Calculated properties

titanium iridium silicide (Ti4Ir7Si6) (Im-3m) by DFT (r2SCAN) -> mean net atomic charge of Ti from Bader analysis 1.60 e, mean net atomic charge of Ir from Bader analysis -1.54 e, mean net atomic charge of Si from Bader analysis 0.73 e
Ag2PbHgCl6 (R3) by r²SCAN+rVV10 -> mean net atomic charge of Ag from Bader analysis 0.62 e, mean net atomic charge of Pb from Bader analysis 1.34 e, mean net atomic charge of Hg from Bader analysis 0.96 e, mean net atomic charge of Cl from Bader analysis -0.59 e
CaCo2ZnGe2 (P-3m1) by DFT (r2SCAN) -> mean net atomic charge of Ca from Bader analysis 1.40 e, mean net atomic charge of Co from Bader analysis -0.30 e, mean net atomic charge of Zn from Bader analysis 0.33 e, mean net atomic charge of Ge from Bader analysis -0.56 e
cerium molybdenum oxide (Ce4MoO10) (R-3m) by r²SCAN+U -> mean net atomic charge of Ce from Bader analysis 2.42 e, mean net atomic charge of Mo from Bader analysis 2.35 e, mean net atomic charge of O from Bader analysis -1.20 e
CoGa3 (P42/mnm) by DFT (r2SCAN) -> mean net atomic charge of Co from Bader analysis -0.57 e, mean net atomic charge of Ga from Bader analysis 0.19 e
rubidium actinium protactinium sulfide (Rb2Ac2PaS6) (C2/m) by r²SCAN+rVV10 -> mean net atomic charge of Rb from Bader analysis 0.82 e, mean net atomic charge of Ac from Bader analysis 2.06 e, mean net atomic charge of Pa from Bader analysis 2.25 e, mean net atomic charge of S from Bader analysis -1.34 e
Ta3Nb3Ru2 (Immm) by DFT (r2SCAN) -> mean net atomic charge of Ta from Bader analysis 0.32 e, mean net atomic charge of Nb from Bader analysis 0.50 e, mean net atomic charge of Ru from Bader analysis -1.23 e
C5H13ClN2O (P21) by r²SCAN+rVV10 -> mean net atomic charge of C from Bader analysis 0.37 e, mean net atomic charge of H from Bader analysis 0.20 e, mean net atomic charge of O from Bader analysis -1.26 e, mean net atomic charge of N from Bader analysis -1.23 e, mean net atomic charge of Cl from Bader analysis -0.77 e
Ca2AgSbS4 (Fmm2) by DFT (r2SCAN) -> mean net atomic charge of Ag from Bader analysis 0.45 e, mean net atomic charge of Ca from Bader analysis 1.53 e, mean net atomic charge of Sb from Bader analysis 1.22 e, mean net atomic charge of S from Bader analysis -1.18 e
La2O12S3 (R-3c) by DFT (r2SCAN) -> mean net atomic charge of La from Bader analysis 2.38 e, mean net atomic charge of S from Bader analysis 4.14 e, mean net atomic charge of O from Bader analysis -1.43 e
As2Ba3P4Sr3 (P-62m) by r²SCAN+rVV10 -> mean net atomic charge of Ba from Bader analysis 1.31 e, mean net atomic charge of Sr from Bader analysis 1.40 e, mean net atomic charge of As from Bader analysis -1.34 e, mean net atomic charge of P from Bader analysis -1.36 e
Hf-Nb-Rh compound Hf2NbRh5 (Pbam) by DFT (r2SCAN) -> mean net atomic charge of Hf from Bader analysis 1.74 e, mean net atomic charge of Nb from Bader analysis 1.40 e, mean net atomic charge of Rh from Bader analysis -0.98 e
Sr-Pt-Ga compound Sr2Pt5Ga4 (Fmmm) by DFT (r2SCAN) -> mean net atomic charge of Sr from Bader analysis 1.45 e, mean net atomic charge of Pt from Bader analysis -0.98 e, mean net atomic charge of Ga from Bader analysis 0.50 e
PRuS (P21) by DFT (r2SCAN) -> mean net atomic charge of Ru from Bader analysis 0.43 e, mean net atomic charge of P from Bader analysis 0.12 e, mean net atomic charge of S from Bader analysis -0.55 e
Cu-Ag compound CuAg4 (P4/nmm) by DFT (r2SCAN) -> mean net atomic charge of Cu from Bader analysis 0.05 e, mean net atomic charge of Ag from Bader analysis -0.01 e
rhodium titanium sulfide (RhTi3S6) (R-3) by DFT (r2SCAN) -> mean net atomic charge of Rh from Bader analysis 0.50 e, mean net atomic charge of Ti from Bader analysis 1.74 e, mean net atomic charge of S from Bader analysis -0.96 e
calcium copper germanide (CaCu6Ge2) (P4/mmm) by DFT (r2SCAN) -> mean net atomic charge of Ca from Bader analysis 1.41 e, mean net atomic charge of Cu from Bader analysis -0.06 e, mean net atomic charge of Ge from Bader analysis -0.53 e
Pd9CuAl2 (P4/mmm) by DFT (r2SCAN) -> mean net atomic charge of Pd from Bader analysis -0.43 e, mean net atomic charge of Cu from Bader analysis 0.31 e, mean net atomic charge of Al from Bader analysis 1.80 e
Al2SnSe4 (Cccm) by r²SCAN+rVV10 -> mean net atomic charge of Al from Bader analysis 2.22 e, mean net atomic charge of Sn from Bader analysis 1.06 e, mean net atomic charge of Se from Bader analysis -1.38 e
C19H16ClNO (P-1) by r²SCAN+rVV10 -> mean net atomic charge of C from Bader analysis 0.10 e, mean net atomic charge of H from Bader analysis 0.06 e, mean net atomic charge of O from Bader analysis -1.16 e, mean net atomic charge of N from Bader analysis -1.29 e, mean net atomic charge of Cl from Bader analysis -0.26 e
BaW4O12 (Im-3m) by r²SCAN+U -> mean net atomic charge of Ba from Bader analysis 1.57 e, mean net atomic charge of W from Bader analysis 3.09 e, mean net atomic charge of O from Bader analysis -1.16 e
rubidium mercury selenide (Rb6HgSe4) (P63mc) by r²SCAN+rVV10 -> mean net atomic charge of Rb from Bader analysis 0.77 e, mean net atomic charge of Hg from Bader analysis 0.29 e, mean net atomic charge of Se from Bader analysis -1.23 e
FeNi14Ru (Amm2) by DFT (r2SCAN) -> mean net atomic charge of Fe from Bader analysis 0.52 e, mean net atomic charge of Ni from Bader analysis -0.02 e, mean net atomic charge of Ru from Bader analysis -0.23 e
zirconium platinum aluminum germanide (Zr3PtAl3Ge2) (P-62m) by DFT (r2SCAN) -> mean net atomic charge of Zr from Bader analysis 1.40 e, mean net atomic charge of Pt from Bader analysis -3.93 e, mean net atomic charge of Al from Bader analysis 1.46 e, mean net atomic charge of Ge from Bader analysis -2.33 e
lanthanum copper oxide (LaCuO2) (P63/mmc) by DFT (r2SCAN) -> mean net atomic charge of La from Bader analysis 2.14 e, mean net atomic charge of Cu from Bader analysis 0.51 e, mean net atomic charge of O from Bader analysis -1.33 e
Ca-Co-Sn compound CaCo4Sn6 (I-42m) by DFT (r2SCAN) -> mean net atomic charge of Ca from Bader analysis 1.36 e, mean net atomic charge of Co from Bader analysis -0.48 e, mean net atomic charge of Sn from Bader analysis 0.10 e
Sc-Ag-Zn compound ScAg7Zn5 (Imm2) by DFT (r2SCAN) -> mean net atomic charge of Sc from Bader analysis 1.62 e, mean net atomic charge of Ag from Bader analysis -0.32 e, mean net atomic charge of Zn from Bader analysis 0.12 e
La-Rh-Ga compound LaRh2Ga (Pmmn) by DFT (r2SCAN) -> mean net atomic charge of La from Bader analysis 1.45 e, mean net atomic charge of Rh from Bader analysis -0.85 e, mean net atomic charge of Ga from Bader analysis 0.24 e
MgCuAu2 (P4/mmm) by DFT (r2SCAN) -> mean net atomic charge of Mg from Bader analysis 1.63 e, mean net atomic charge of Cu from Bader analysis 0.16 e, mean net atomic charge of Au from Bader analysis -0.89 e
B2Ce3N4 (Immm) by DFT (r2SCAN) -> mean net atomic charge of Ce from Bader analysis 1.81 e, mean net atomic charge of B from Bader analysis 1.20 e, mean net atomic charge of N from Bader analysis -1.95 e
scandium molybdenum fluoride (ScMoF6) (Fm-3m) by r²SCAN+U -> mean net atomic charge of Sc from Bader analysis 2.28 e, mean net atomic charge of Mo from Bader analysis 2.25 e, mean net atomic charge of F from Bader analysis -0.76 e
ordered RbPbAs0.5P0.5 (P3m1) by r²SCAN+rVV10 -> mean net atomic charge of Rb from Bader analysis 0.72 e, mean net atomic charge of Pb from Bader analysis 0.25 e, mean net atomic charge of As from Bader analysis -0.91 e, mean net atomic charge of P from Bader analysis -1.02 e